Computed values

GGA-PBEsol gives ZnCo2S4 (space group Fd-3m) (+1% uniaxial strain along [001]) a mass per unit volume of 4.816 g/cm^3, a mean NN distance of 2.246 Å, a min. S–1NN distance of 2.234 Å, a longest S–neighbour distance in the first coordination sphere of 2.319 Å and an average transverse strain of -0.322 %.
GGA-PBEsol gives Heusler TiRu2Al (space group Fm-3m) a mass per unit volume of 8.415 g/cm^3, a mean NN distance of 2.609 Å, an a-axis length of 6.024 Å and a Ru-site bond length averaged over the 8 nearest neighbours of 2.609 Å.
PBE+D3(BJ) predicts that tetragonal calcium cadmium fluoride (CaCdF4) (space group P4/nmm) has a mass per unit volume of 4.322 g/cm^3, a mean NN distance of 2.224 Å, an a-axis length of 4.322 Å, a c of 9.397 Å and a Cd-site bond length averaged over the 5 nearest neighbours of 2.180 Å.
DFT-LDA predicts that NiAs-type MoN has a mass per unit volume of 9.379 g/cm^3, a mean NN distance of 2.144 Å, an a-axis length of 2.885 Å, a c of 5.401 Å and a Mo-site bond length averaged over the 6 nearest neighbours of 2.144 Å. Measurements on MoN (hexagonal) find a density of 9.2 g/cm³ (298 K).
GGA-PBEsol gives tetragonal tin sulfide (SnS2) (space group I4/m) a mass per unit volume of 3.813 g/cm^3, a mean NN distance of 2.529 Å, an a-axis length of 13.09 Å, a c of 3.716 Å and a S-site bond length averaged over the 3 nearest neighbours of 2.560 Å. When SnS2 (α) is measured, the density is 4.5 g/cm³.
GGA-PBEsol gives tetragonal titanium cobalt nickel silicide (TiCoNiSi2) (space group I-4m2) a mass per unit volume of 5.884 g/cm^3, a mean NN distance of 2.331 Å, an a-axis length of 3.568 Å, a c of 9.826 Å and a Ti-site bond length averaged over the 16 nearest neighbours of 2.901 Å.
GGA-PBEsol predicts that trigonal In2Hf4BO (space group P-3m1) has a mass per unit volume of 11.48 g/cm^3, a mean NN distance of 2.474 Å, an a-axis length of 3.354 Å, a c of 14.41 Å and a Hf-site bond length averaged over the 3 nearest neighbours of 2.284 Å.
GGA-PBEsol gives rhombohedral aluminum lead silicide (Al4PbSi) (space group R3m) a mass per unit volume of 4.635 g/cm^3, a mean NN distance of 2.666 Å, a c of 23.18 Å and an average distance from the Al site to its first coordination shell of 2.828 Å.
GGA-PBE gives cubic Fe-Ni compound FeNi (space group Pm-3m) a mass per unit volume of 8.200 g/cm^3, a mean NN distance of 2.470 Å, an a-axis length of 2.852 Å and a Ni-site bond length averaged over the 8 nearest neighbours of 2.470 Å. Experiment gives FeNi (tetrataenite, P4/mmm) a density of 8.28 g/cm³.
GGA-PBE predicts that CdZnS2 (space group P-4m2) has a mass per unit volume of 4.370 g/cm^3, a mean NN distance of 2.422 Å, an a-axis length of 4.000 Å, a c of 5.746 Å and a shortest interatomic distance involving Cd of 2.551 Å.
GGA-PBE gives tetragonal ordered PbHf0.5Ti0.5O3 (space group P4mm) (biaxial ε∥ = -1.5%, (100) plane) a mass per unit volume of 8.990 g/cm^3, a mean NN distance of 2.058 Å, a longest O–neighbour distance in the first coordination sphere of 2.078 Å and an out-of-plane strain normal to (100) of 0.983 %.
GGA-PBEsol gives cubic Al4P3N (space group P-43m) a mass per unit volume of 2.567 g/cm^3, a mean NN distance of 2.121 Å, an a-axis length of 5.180 Å and a N-site bond length averaged over the 4 nearest neighbours of 1.991 Å.